First-principles data

r2SCAN run on YTiSbO6 (space group P312) finished: enthalpy of formation = -2.84 eV atom⁻¹
r2SCAN run on Ba2Ga3Al6 (space group P-62m) finished: enthalpy of formation = -0.31 eV atom⁻¹
r2SCAN+rVV10 run on CsYBe2Cl8 (space group R-3) finished: enthalpy of formation = -2.16 eV atom⁻¹
r2SCAN+rVV10 run on ordered RbIn0.5Al0.5Se2 (space group Fddd) finished: enthalpy of formation = -1.16 eV atom⁻¹
r2SCAN run on Pb2MgWO6 (space group Pnma) finished: enthalpy of formation = -2.10 eV atom⁻¹
r2SCAN run on LaCr4N4 (space group I4/m) finished: enthalpy of formation = -0.84 eV atom⁻¹
r2SCAN run on CrRuRh2 (space group I4/mmm) finished: enthalpy of formation = -0.07 eV atom⁻¹
r2SCAN+rVV10 run on BiSn2S4 (space group R-3m) finished: enthalpy of formation = -0.39 eV atom⁻¹